Calculated properties

Calculations on W substituting for Cu at the (112)[1-10] symmetric tilt grain boundary in θ-CuAl2 (substituting on the most open Cu site, one solute atom per 0.83 nm²) with DFT (r2SCAN) (remark: not checked against measurements) yield a solute segregation energy, referenced to a substitutional site in bulk CuAl2 (negative values favour segregation) of -0.95 eV.

Calculations on W substituted on the Cu sublattice at the Al-terminated θ-CuAl2(001) ‖ O-terminated α-quartz SiO2(0001) coincidence interface (1 solute per 1.08 nm², 3:5 surface unit cell match, twist angle 15°, SiO2 strain 3.5% and -0.4%) with DFT-PBEsol (remark: not checked against measurements; an idealized interface, with no sites tried inside the SiO2; the partner has distorted) yield a solute segregation energy to the energetically preferred site from a substitutional site in bulk CuAl2 (negative if bound) of -1.10 eV.

Calculations on Ru substituting for Cu at the coincidence interface of Al-terminated θ-CuAl2(001) with N-terminated WC-type TaN(0001) (one solute atom per 1.08 nm², matched at 3:15 surface cells, rotated by 15°, TaN strained by 0.1% and -3.7%) with RPBE (remark: not checked against measurements; an idealized interface, with no sites tried inside the TaN) yield a solute segregation energy to the energetically preferred site from a substitutional site in bulk CuAl2 (negative if bound) of -0.22 eV.

With RPBE+D4, we obtain for Sn substituting for Al at the coincidence interface of Al-terminated θ-CuAl2(001) with two sheets of graphene (a single solute atom per 1.08 nm², 3:20 in-plane cell ratio, misoriented by 15°, graphene strained 3.5%/-0.4%) (remark: not checked against measurements; an idealized interface, with no sites tried inside the graphene; its dispersion energy is unsure; its electronic state is unsure) a solute segregation energy to the energetically preferred site from a substitutional site in bulk CuAl2 (negative if bound) of -0.81 eV.